[PBEsol] ZrCu2P2 (P-3m1): ρ = 6.20 g cm⁻³, signed distance to the hull of all other phases (positive above) = -36 meV/atom, DOS at EF = 0.14 per eV per atom
[r²SCAN] Th3TlC2 (P63/mmc): ρ = 10.84 g cm⁻³, signed distance to the hull of all other phases (positive above) = -17 meV/atom, cohesive energy of the solid = 6.27 eV atom⁻¹, DOS at EF = 0.71 per eV per atom
[r²SCAN] aragonite-type SrCO3: ρ = 3.80 g cm⁻³, signed distance to the hull of all other phases (positive above) = -455 meV/atom, cohesive energy of the solid = 6.05 eV atom⁻¹ [measured: density = 3.7 g/cm³ (288 to 298 K)]
[r²SCAN] ferrite (Fe): ρ = 7.88 g cm⁻³, signed distance to the hull of all other phases (positive above) = 0 meV/atom, cohesive energy of the solid = 4.66 eV atom⁻¹, DOS at EF = 0.73 per eV per atom [measured: density = 7870 kg/m³ (at STP), cohesive energy = 99.5 kcal/mol (bcc, heat of sublimation)]
[r2SCAN+U] Cu2CoO4 (Fd-3m): ρ = 5.91 g cm⁻³, signed distance to the hull of all other phases (positive above) = 19 meV/atom, DOS at EF = 0.06 per eV per atom
[r²SCAN] ZrFe6Ge6 (P6/mmm): ρ = 7.92 g cm⁻³, signed distance to the hull of all other phases (positive above) = -15 meV/atom, cohesive energy of the solid = 4.59 eV atom⁻¹, DOS at EF = 0.19 per eV per atom
[r2SCAN+rVV10] SrIn2P2 (P63/mmc): ρ = 4.83 g cm⁻³, signed distance to the hull of all other phases (positive above) = -72 meV/atom, cohesive energy of the solid = 3.65 eV atom⁻¹
[r²SCAN] Ti2NbAl5 (I4/mmm): ρ = 4.23 g cm⁻³, signed distance to the hull of all other phases (positive above) = 29 meV/atom, cohesive energy of the solid = 4.65 eV atom⁻¹, DOS at EF = 0.61 per eV per atom